DFT results

G0W0 with spin-orbit coupling predicts that Sr<sub>5</sub>Sn<sub>2</sub>P<sub>6</sub> (Pbam) has a theoretical electronic band gap of 1.26 eV. DFT-HSE06 predicts that MgCd2Te3 (Cc) has a theoretical minimum direct energy gap of 2.07 eV, a theoretical fundamental gap including spin–orbit effects of 1.78 eV, a ρ<sub>calc</sub> of 5.02 g/cm3 and a decomposition energy ΔE<sub>d</sub> (compound minus competing phases) of 3 meV per atom.